| Compound | Space group | Case | Method | Remark | Result | observed |
|---|---|---|---|---|---|---|
| CsPbBr3 | Cmcm | -1% uniaxial strain along [100] | WC | - | calculated band gap 2.77 eV | - |
| Sc3GeN | Pm-3m | under an applied pressure of 12 GPa | MS-B86bl | - | calculated band gap 0.00 eV | - |
| PdCo2Ni | P3m1 | - | r2SCAN meta-GGA | - | net magnetic moment 1.17 μB per atom | - |
| PtN2 | Pa-3 | +1.5% uniaxial strain along [001] | r2SCAN meta-GGA | doubtful | hole mass (harmonic mean over directions) 0.248 m_e | - |
| Cu2AuLa | Cmcm | - | r2SCAN meta-GGA | - | volume 19.3 Å³ per atom | - |
| In2F3 | C2/m | (001) in-plane biaxial strain of +1.5% | MGGAC | - | calculated smallest direct gap 2.366 eV | - |
| Au3Cu3Pt2 | P2/m | P2/m-type order, 67% pairs of dissimilar atoms | DFT (PBEsol) | - | density of states within about 0.2 eV of the Fermi level 0.351 states/eV per atom | - |
| GeF4 | C2/c | (010) in-plane biaxial strain of +1% | rVV10 | - | mean electron effective mass 0.72 electron masses | - |
| stannite-type ZnCu2SiTe4 | - | -1.5% strain applied along the [110] axis | HSE06 hybrid DFT | - | lattice constant a 5.941 Å; lattice constant c 12.05 Å; density 5.706 g/cm³; mean distance to the nearest neighbour 2.560 Å; shortest distance from Si to its first shell of neighbours 2.533 Å; longest distance from Si to its first shell of neighbours 2.539 Å | unstrained ZnCu2SiTe4 (stannite, I-42m): density 5.77 g/cm³ (300 K, X-ray); unstrained ZnCu2SiTe4 (tetragonal, I-42m): a = 5.972 Å |
| Rh2MnSO8 | P2/m | - | MACE-MPA-0 (machine-learned potential) | without LO-TO splitting | highest zone-center phonon frequency 673 cm⁻¹ | - |
| C2H8ClNOSn | P-1 | - | evGW0@PBEsol | - | calculated band gap 6.02 eV | - |
| SnPb2STe2 | C2/m | C2/m order | MS1 | doubtful: it includes the strain energy of another functional's geometry | formation energy -0.33 eV per atom | - |
| hexagonal GaInO3 | - | strained +0.75% in shear between [1-100] and [0001] | DFT (PBEsol) | - | energy relative to the unstrained cell 0.188 meV/atom; shear stress 0.693 GPa | - |
| LaPd4Zn | F-43m | - | GAM | - | volume 19.4 Å³ per atom | - |
| Cu2SiSeS2 | Cc | - | PET-OMAD-S (machine-learned potential) | without LO-TO splitting | highest zone-center phonon frequency 506 cm⁻¹ | - |
| SnGeSi6 | I-4 | (100) in-plane biaxial strain of +2.4% | r2SCAN meta-GGA | - | calculated band gap 0.39 eV | - |
| Sn2Se3 | R-3m | - | optB86b-vdW | doubtful: it includes the strain energy of another functional's geometry | formation energy -0.36 eV per atom | - |
| C2H6Zn | P21/c | under an applied pressure of 2 GPa | rVV10 | doubtful | hole mass (harmonic mean over directions) 1.686 m_e | - |
| VGdO4 | I41/amd | -2.4% strain applied along the [001] axis | HSE06 hybrid DFT | - | net magnetic moment 1.17 μB per atom | - |
| PuAl3 | R-3m | +3.6% uniaxial strain along [11-20], other dimensions held | DFT (PBEsol) | not the ground state; doubtful | energy relative to the unstrained cell 9.742 meV/atom | - |
| Au6In2Sb | C2/m | - | DFT (PBEsol) | - | density of states within about 0.2 eV of the Fermi level 0.346 states/eV per atom | - |
| CmS2 | P21/m | - | PBEsol+D4 | - | largest spin moment on one atom 6.498 μB | - |
| KTaO3 | Pm-3m | - | mTASK | - | calculated band gap 3.30 eV | band gap 3.4 eV |
| CdFeC2O6 | R-3 | - | BEEF-vdW | - | net magnetic moment 0.40 μB per atom | - |
| In3Ga9N2 | P-3m1 | - | WC | doubtful: it includes the strain energy of another functional's geometry | formation energy 0.10 eV per atom | - |
| Co3Pd2Fe3 | P3m1 | - | SCAN+rVV10 | doubtful: it includes the strain energy of another functional's geometry | formation energy 0.04 eV per atom | - |
| Mg4WTe3O16 | C2 | -3% biaxial strain in the (001) plane | HSE06 hybrid DFT | - | lattice constant a 9.102 Å; lattice constant b 10.90 Å; lattice constant c 6.677 Å; density 6.072 g/cm³; mean distance to the nearest neighbour 1.888 Å; shortest distance from Te to its first shell of neighbours 1.822 Å | - |
| spinel Cr2CuTe4 | - | up-up-down-down magnetic structure | LDA (VWN) | - | density of states within about 0.4 eV of the Fermi level 0.461 states/eV per atom; largest spin moment on one atom 2.739 μB; energy relative to the parallel start 87.81 meV per Cr atom | Cr2CuTe4 (spinel, Fd-3m): ordered moment 3.1118 μB (for Cr, 4.2 K, B site) |
| Pt2CoPdNi4Si4 | Amm2 | - | HSE06 hybrid DFT | - | volume 12.1 Å³ per atom | - |
| HfIn2Br2I4 | C2/m | (100) in-plane biaxial strain of +3% | BEEF-vdW | - | calculated smallest direct gap 2.240 eV | - |
| Al3In2P4Sb | Imm2 | - | DFT (PBEsol) | - | transverse speed of sound in a polycrystal 3.057 km/s; elastic Debye temperature 351.9 K | - |
| C23H25NO4 | P-1 | - | HSE06+D3(BJ) | doubtful: the cell isn't fully relaxed; without LO-TO splitting | highest zone-center phonon frequency 3342 cm⁻¹ | - |